Simulation summary

When Sn3PS4Cl3 [R3, rhombohedral] is calculated with r2SCAN+rVV10, the Cl 3p orbital occupancy per atom is 5.4 and the centre of gravity of the occupied Cl 3p states with respect to the top of the valence band is -2.54 eV.
When LaY4Al5 [P4/mmm, tetragonal] is calculated with DFT (r2SCAN), the EFG tensor eigenvalue V_zz for La is -5.72 ×10²¹ V/m², the EFG asymmetry parameter η at the La site is 0.00, the abs(C_Q) for La is 28.5 MHz and the highest NQR transition frequency for La is 6.10 MHz.
We ran r2SCAN+rVV10 on PuBrCl [P3m1, trigonal] and found that its ε″ (interband, 3 eV) is 0.90 and its ε″ (interband, 5 eV) is 2.2.
We ran DFT (r2SCAN) on NbCoRhPd [Pmmm, orthorhombic] and found that its EFG tensor eigenvalue V_zz for Nb is 0.91 ×10²¹ V/m², its EFG asymmetry parameter η at the Nb site is 0.26, its abs(C_Q) for Nb is 7.06 MHz, its highest NQR transition frequency for Nb is 1.17 MHz, its EFG tensor eigenvalue V_zz for Co is 1.16 ×10²¹ V/m² and its EFG asymmetry parameter η at the Co site is 0.68.
We ran DFT (r2SCAN) on CuMgScSe3 [P2_1/m, monoclinic] and found that its cell volume per atom is 20.4 Å³/atom.
We ran hybrid DFT (HSE06) on CsRbSnCl6 [P312] and found that its calculated E_g (direct) is 4.38 eV, its calculated fundamental gap including spin–orbit effects is 4.37 eV and its calculated smallest same-k valence-to-conduction gap with SOC is 4.38 eV.
We ran DFT (r2SCAN) on SrNi12Si6 [R-3m, rhombohedral] and found that its width of the hyperbolic region is 0.00 eV and its interband ε_2 averaged over 800–2500 nm is 36.
We ran DFT (r2SCAN) on LaIrO5 [P-1, triclinic] and found that its Pugh's ratio B/G is 2.19, its longitudinal wave speed c_L is 4.07 km/s, its shear wave velocity is 2.17 km/s, its average sound speed v_avg is 2.42 km/s, its characteristic Debye temperature Θ is 294 K and its minimum lattice contribution to the thermal conductivity is 0.78 W/m-K.
We ran DFT (r2SCAN) on NbRuRhPd [Pmmm, orthorhombic] and found that its cell volume per atom is 14.7 Å³/atom.
When C7H5MnNO5 [P2_1/c, monoclinic] is calculated with r2SCAN+rVV10, the m_e* at 2° from the (100) plane normal is 6.2 mₑ and the conduction-band effective mass at 2° from the c axis is 9.8 mₑ.
We ran r2SCAN shifted to the HSE06 gap on Ho5O4(TeO3)2Cl3 [C2/m, monoclinic] and found that its principal index of refraction at λ = 589 nm with vibration direction 21° from c is 1.95, its refractive index n along [010] at λ = 589 nm is 1.99 and its RI at 589 nm (vibration direction 21° from a) is 2.04.
We ran DFT (r2SCAN) on BaMgB2O5 [P21/c] and found that its Ba 5p orbital occupancy per atom is 5.9, its centre of gravity of the occupied Ba 5p states with respect to the top of the valence band is -10.04 eV, its B 2p orbital occupancy per atom is 1.1, its centre of gravity of the occupied B 2p states with respect to the top of the valence band is -4.13 eV, its O 2p orbital occupancy per atom is 5.1 and its centre of gravity of the occupied O 2p states with respect to the top of the valence band is -2.32 eV.
When FeTi3S6 [P-31c, trigonal] is calculated with DFT (r2SCAN), the mean Fe Bader volume is 10.4 Å^3, the mean Ti Bader volume is 9.1 Å^3 and the mean S Bader volume is 23.7 Å^3.
We ran r2SCAN+rVV10 on C8H16N6O6S2 [P-1] and found that its EFG tensor eigenvalue V_zz for S is -1.13 ×10²¹ V/m², its EFG asymmetry parameter η at the S site is 0.91, its abs(C_Q) for S is 1.89 MHz and its highest NQR transition frequency for S is 1.07 MHz.
We ran r2SCAN+rVV10 on C12H24N10O8Zn [P-1] and found that its elastic constant C24 is 1.6 GPa, its elastic constant C25 is 2.3 GPa, its elastic constant C26 is 1.7 GPa, its elastic constant C34 is 2.4 GPa, its elastic constant C35 is 1.6 GPa and its elastic constant C36 is 4.6 GPa.
When La2Au3Ga2 [Cmcm] is calculated with DFT (r2SCAN), the cell volume per atom is 22.7 Å³/atom.
We ran DFT (r2SCAN) on La2Ni3Ga6 [P-62m] and found that its color coordinate L* is 73, its CIELAB a* (+ red, − green) is 6, its CIELAB yellow-blue coordinate b* is -3 and its CIELAB chroma is 7.
When Ti2O(PO4)2 [P-1, triclinic] is calculated with DFT (r2SCAN), the elastic constant C45 is 5.2 GPa, the elastic constant C46 is 6.3 GPa and the elastic constant C56 is -3.3 GPa.
When Ba5Sb3F [I4/mcm, tetragonal] is calculated with r2SCAN+rVV10, the shear elastic modulus is 19.2 GPa, the Young's modulus is 47.4 GPa, the Poisson's ratio is 0.23, the density ρ is 5.23 g/cm3, the bulk modulus under hydrostatic loading is 29.7 GPa and the A_U is 0.23.
We ran DFT (r2SCAN) on SrLaY2Fe [P4/mmm, tetragonal] and found that its magnetization M is 0.00 Bohr magnetons per atom.
We ran DFT (r2SCAN) on SrCaInSn [F-43m] and found that its density of states at the Fermi level with spin-orbit coupling is 0.58 per eV per atom.
When LaZrGe3 [P6_3/mmc, hexagonal] is calculated with DFT (r2SCAN), the ε″ (interband, 3 eV) is 19 and the ε″ (interband, 5 eV) is 9.4.
We ran r2SCAN+rVV10 on CsBiZn2Cl8 [R-3] and found that its centre of gravity of the occupied Zn 3d states with respect to the top of the valence band is -5.28 eV, its Cl 3p orbital occupancy per atom is 5.6 and its centre of gravity of the occupied Cl 3p states with respect to the top of the valence band is -1.78 eV.
We ran DFT (r2SCAN) on CaMoB4 [P6/mmm, hexagonal] and found that its DOS at the Fermi level is 0.19 per eV per atom.